First-principles data

| Formula | Space group | Case | Theory | Remark | Result |
|---|---|---|---|---|---|
| Ba$_{7}$Al$_{4}$Ge$_{9}$ | Fmm2, #42 | V$_{\mathrm{Ba}}^{×}$ (13-fold site), 40-atom cell | r2SCAN+SOC | - | density of states within about 0.4 eV of the Fermi energy 0.276 states/eV per atom |
| TaPt | Pmma | - | HSE06 | - | density of states within about 0.4 eV of the Fermi energy 0.380 states/eV per atom |
| Fe7Co5PdNi | P4mm | Ru substituting for Co (site 3 of 5), 10% Ru | r2SCAN | - | density of states within about 0.4 eV of the Fermi energy 0.633 states/eV per atom; spin polarisation near the Fermi level -57.91 %; cell spin magnetic moment 62.64 μB; maximum local spin moment 3.221 μB |
| Mn2Fe2PtNi | Amm2 | - | PBEsol | doubtful | density of states within about 0.4 eV of the Fermi energy 1.149 states/eV per atom; spin polarisation near the Fermi level -9.30 %; maximum local spin moment 2.246 μB |